Simulation summary

DFT (LDA) gives the neutral germanium vacancy in rhombohedral GeBiSbS₄ in R3m, No. 160 (supercell of 28 atoms) a calculated gap between the highest occupied and lowest unoccupied levels of 0.183 eV.

DFT-HSE06 gives tetragonal ZrGeTe in P4/nmm, No. 129 a calculated gap between the highest occupied and lowest unoccupied levels of 0.059 eV.

DFT-HSE06 gives C substituting for N (site 5 of 6) in InAlN2 in P3m1 (16.7% C) a calculated gap between the highest occupied and lowest unoccupied levels of 0.000 eV.

optB88-vdW predicts that As substituting for Se in MoSeTe in P-6m2 (under -0.75% of biaxial strain in the (0001) plane, 25% As) has a calculated gap between the highest occupied and lowest unoccupied levels of 0.000 eV.

optB88-vdW gives sulfur incorporated on the arsenic sublattice in pyrite-type platinum diarsenide (x_S = 6.25%) a calculated gap between the highest occupied and lowest unoccupied levels of 0.000 eV.

DFT-PBEsol predicts that trigonal ordered Ge₀.₈₇₅Si₀.₁₂₅ in P3m1, No. 156 has a calculated gap between the highest occupied and lowest unoccupied levels of 0.054 eV.

DFT-PBE gives gallium incorporated on the tin sublattice in triclinic ordered Si₀.₅Ge₀.₃₇₅Sn₀.₁₂₅ in P1, No. 1 (on 1 of 4 sublattice sites) a calculated gap between the highest occupied and lowest unoccupied levels of 0.000 eV.

DFT-PBEsol gives the neutral silicon vacancy (site 8 of 9) in rhombohedral ordered Ge₀.₁Si₀.₉ in R3m, No. 160 (supercell of 40 atoms) a calculated gap between the highest occupied and lowest unoccupied levels of 0.000 eV.

DFT (LDA) gives Al substituting for Ge in B20 CoGe in P213 (1 in 16) a calculated gap between the highest occupied and lowest unoccupied levels of 0.000 eV.

DFT-r2SCAN gives InGa3Sb4 in P-43m a calculated gap between the highest occupied and lowest unoccupied levels of 0.100 eV.

DFT (LDA) predicts that the neutral indium vacancy (site 5 of 6) in triclinic In₆AlPAs₆ in P1, No. 1 (supercell of 28 atoms) has a calculated gap between the highest occupied and lowest unoccupied levels of 0.000 eV.

DFT-PBE predicts that orthorhombic ZrSSe in Imma, No. 74 has a calculated gap between the highest occupied and lowest unoccupied levels of 0.069 eV.

rev-vdW-DF2 gives Bi substituting for Ge (site 2 of 4) in Ge4Si in C2/m (1 in 24) a calculated gap between the highest occupied and lowest unoccupied levels of 0.000 eV.

AM05 gives cadmium incorporated on the copper sublattice (site 1 of 3) in orthorhombic AgCu₈N₃ in Cmmm, No. 65 (on 1 of 16 sublattice sites) a calculated gap between the highest occupied and lowest unoccupied levels of 0.000 eV.

DFT-PBEsol gives neutral antisite indium on the gallium sublattice in orthorhombic In₂GaAsSb₂ in Pmn2₁, No. 31 (supercell of 24 atoms) a calculated gap between the highest occupied and lowest unoccupied levels of 0.000 eV.

PBEsol+D3(BJ) gives trigonal HgCd₂S₂Se in P3m1, No. 156 a calculated gap between the highest occupied and lowest unoccupied levels of 0.156 eV.